Computed values

HSE06 hybrid DFT run on orthorhombic Sr2LiSi (space group #38) finished: calculated band gap = 0.00 eV
r2SCAN+D3(BJ) run on triclinic YBr2Cl (space group #1) (remark: doubtful) finished: electron effective mass m* = 1.82 m0
rVV10 run on 3R-MoS2 (space group R3m), +3.6% shear strain between [1-100] and [0001] finished: strain energy Es = 1.276 meV per atom, shear stress τ = 0.648 GPa
HSE06 hybrid DFT run on In2Se (space group P-3m1), -1.5% biaxial strain in the (11-20) plane, other dimensions held finished: lowest Γ-point phonon frequency excluding acoustic modes (imaginary reported as negative) = 81.09 1/cm